DFT results

With r²SCAN+rVV10, we obtain for a vacuum-separated ZrO2 (001) slab containing 6 cation planes and constructed from the non-centrosymmetric orthorhombic structure (space group Pca2_1) (polar axis [001], 1 NH3 added to each side of the 27 Å² surface cell, positive and negative refer to the as-cut polarization) (remark: not checked against measurements; the film left that phase as it relaxed, and what it became depends on the search) an avg. bond length (cation layer no. 1 from the +P surface) of 2.107 angstrom, an avg. bond length (cation layer no. 2 from the +P surface) of 2.126 angstrom, an avg. bond length (cation layer no. 3 from the +P surface) of 2.129 angstrom, an avg. bond length (cation layer no. 4 from the +P surface) of 2.129 angstrom, an avg. bond length (cation layer no. 5 from the +P surface) of 2.126 angstrom and an avg. bond length (cation layer no. 6 from the +P surface) of 2.107 angstrom.
With r²SCAN+rVV10, we obtain for a t-HfO2 (100) slab in vacuum (P42/nmc, 4 cation layers) (hkl relative to a 3.6 Å × 3.6 Å × 5.2 Å cell, unpassivated) (remark: not checked against measurements; the film left that phase as it relaxed, and what it became depends on the search) an average bond distance in metal layer 1 counting inward from the surface (mean of top and bottom) of 2.100 angstrom and an average bond distance in metal layer 2 counting inward from the surface (mean of top and bottom) of 2.119 angstrom.
With r²SCAN+rVV10, we obtain for a free-standing (100) film of 7 cation layers cut from tetragonal (P42/nmc) Hf0.5Zr0.5O2 (indexed on a 3.6 × 3.6 × 5.2 Å cell, Hf and Zr in alternate planes, bare) (remark: not checked against measurements; the film left that phase as it relaxed, and what it became depends on the search) an average bond distance in metal layer 1 counting inward from the surface (mean of top and bottom) of 2.111 angstrom, an average bond distance in metal layer 2 counting inward from the surface (mean of top and bottom) of 2.149 angstrom, an average bond distance in metal layer 3 counting inward from the surface (mean of top and bottom) of 2.110 angstrom and an average bond distance in metal layer 4 counting inward from the surface (mean of top and bottom) of 2.172 angstrom.